Simulation summary

Within r²SCAN, the (001) surface of ZrTi4N5 in I4/m (4.3 Å film) is found to have a work function of 2.41 eV. Mn substituting for Ga (site 2 of 2) in YGa2N3 in P3m1 (1 in 8) was studied in r²SCAN, where its net spin moment of the cell equals 4 μB and its largest spin moment on one atom equals 3.276 μB. Within CHGNet 0.3.0 (machine-learned potential), CuFe in R-3m is found to have a volume of 11.7 Å³/atom. The (11-20) facet of TlBiSeTe in R3m (8.7-Å-thick slab) was studied in SevenNet-l3i5 (machine-learned potential), where its surface energy equals 0.19 J/m2.